Simulation summary

Rb2GeP2 (space group Ibam) / r2SCAN+rVV10 / phononic thermal conductivity κph parallel to the crystallographic a axis at 300 K from the BTE at the r2SCAN level: 1.17 W/(m K) / κ_lat,b (300 K, BTE, r2SCAN): 0.87 W/(m K) / lattice thermal conductivity along [001] at 300 K obtained by solving the BTE with r2SCAN force constants: 3.40 W/(m K) / κ-weighted median phonon MFP (r2SCAN, BTE, 300 K): 14.0 nm / average lattice thermal conductivity κL at 300 K without isotope scattering (Boltzmann transport equation, r2SCAN): 1.86 W/(m K) / r2SCAN BTE 4ph share of heat-carrying phonon scattering at T = 300 K: 10.8 %
Cu2InGaTe4(102) surface (space group I-4) / r2SCAN+rVV10 / surface energy: 0.5 J/m²
WMoO4 (space group P21/c) / r2SCAN+U / heat of formation: -2.1 eV/atom
SiTe2 (space group C2/c), temperature: 600, bands: hse06, carriers: electrons, doping: 19 / phonons at Γ and the response to a field (r2SCAN+rVV10) / zero-frequency dielectric constant ε(0) given to AMSET: 11.1 / effective polar optical phonon energy: 21 meV